Computed values

| Crystal | System | Functional | Remark | Result |
|---|---|---|---|---|
| amorphous SiO2 surface with an OH density of 4.1 nm⁻² | RuO4 adsorbed, 1.45 nm² supercell | transition-state theory on optB88-vdW//r2SCAN+rVV10 | not checked against measurements; one patch of a glass that a learned potential made; the slab has a lower form | Arrhenius activation energy E_a,des for desorption of the intact molecule, T = 250 °C 0.59 eV; common logarithm of k_des in s⁻¹ for the molecularly adsorbed species leaving intact at 150 °C 8.2; common logarithm of k_des in s⁻¹ for the molecularly adsorbed species leaving intact at 250 °C 9.5; common logarithm of k_des in s⁻¹ for the molecularly adsorbed species leaving intact at 350 °C 10.4; common logarithm of k_des in s⁻¹ for the molecularly adsorbed species leaving intact at 450 °C 11.1 |
| clean (0001) surface of ruthenium | (2,4-dimethylpentadienyl)(ethylcyclopentadienyl)ruthenium adsorbed on a full inhibitor layer of acetylacetone (enol) (bound by Hacac → C5H7O2* + ½ H2; 2.5 per nm²), 1.57 nm² supercell | transition-state theory on rev-vdW-DF2//r2SCAN+rVV10 | not checked against measurements; with estimated vibrations | Arrhenius activation energy E_a,des for desorption of the intact molecule, T = 250 °C 0.74 eV; common logarithm of k_des in s⁻¹ for the molecularly adsorbed species leaving intact at 150 °C 10.0; common logarithm of k_des in s⁻¹ for the molecularly adsorbed species leaving intact at 250 °C 11.7; common logarithm of k_des in s⁻¹ for the molecularly adsorbed species leaving intact at 350 °C 12.9 |